Computed values

Compound & Method & Result \\
\hline
tetragonal lead titanate (100) deposited on monoclinic Bi$_{2}$In$_{4}$S$_{9}$(100) & r2SCAN+rVV10 & interface separation energy 0.37 J/m²; shortest nearest-neighbour distance across the interface 2.21 Å; interface dipole potential -1.26 eV \\
V-terminated vanadium diboride (0001)/ruthenium(0001) interface & r2SCAN+rVV10 & work of interfacial separation per unit area 6.06 J/m²; min(W$_{sep}$, 2γ_metal) 6.06 J/m²; contact angle (CA) 30 °; interlayer distance at the interface 2.14 Å \\